First-principles data

## rhombohedral intermetallic Cs2Pd3Hg5 (space group #166)
r²SCAN results
volumetric mass density: 9.03 g/cm^3
energy above the lowest-energy combination of other phases: -28 meV/atom
cohesive energy per atom: 1.88 eV/atom
N(EF): 0.23 per eV per atom

## La3Si (space group I4/mmm)
PBE results
volumetric mass density: 6.42 g/cm^3
energy above the lowest-energy combination of other phases: 160 meV/atom
cohesive energy per atom: 4.56 eV/atom
N(EF): 1.23 per eV per atom

## rhombohedral RbLiTl2O4 (rubidium lithium thallium oxide) (space group #160)
r²SCAN results
volumetric mass density: 7.86 g/cm^3
energy above the lowest-energy combination of other phases: 32 meV/atom
cohesive energy per atom: 3.40 eV/atom

## tetragonal BiTh2N2 (bismuth thorium nitride) (space group #139)
r2SCAN+rVV10 results
volumetric mass density: 10.10 g/cm^3
cohesive energy per atom: 6.76 eV/atom
N(EF): 0.16 per eV per atom
observed: density = 10.3 g/cm³ (U2N2Sb type, body-centered tetragonal, X-ray density)

## KSrLaF6 (space group Imm2)
r²SCAN results
volumetric mass density: 4.17 g/cm^3
energy above the lowest-energy combination of other phases: 19 meV/atom
cohesive energy per atom: 5.39 eV/atom

## Bi2O2S (space group Pnnm)
r²SCAN results
volumetric mass density: 8.87 g/cm^3
energy above the lowest-energy combination of other phases: -29 meV/atom
cohesive energy per atom: 3.68 eV/atom

## CsScO2 (space group P21/m)
r²SCAN results
volumetric mass density: 4.04 g/cm^3
energy above the lowest-energy combination of other phases: 62 meV/atom
cohesive energy per atom: 5.45 eV/atom

## tetragonal intermetallic HfPdPb (space group #99)
r2SCAN+rVV10 results
volumetric mass density: 12.61 g/cm^3
energy above the lowest-energy combination of other phases: 159 meV/atom
cohesive energy per atom: 5.11 eV/atom
N(EF): 0.69 per eV per atom

## trigonal ISbZn2 (space group #164)
r2SCAN+D4 results
volumetric mass density: 5.10 g/cm^3
N(EF): 0.072 per eV per atom

## Y3O4I (space group P4/mmm)
r²SCAN results
volumetric mass density: 5.27 g/cm^3
cohesive energy per atom: 6.55 eV/atom

## CsSrCl3 (space group Pnma)
r2SCAN+rVV10 results
volumetric mass density: 3.13 g/cm^3
energy above the lowest-energy combination of other phases: 18 meV/atom
cohesive energy per atom: 4.03 eV/atom

## monoclinic BaH4O4Pb (space group #3)
r2SCAN+rVV10 results
volumetric mass density: 5.26 g/cm^3
cohesive energy per atom: 4.10 eV/atom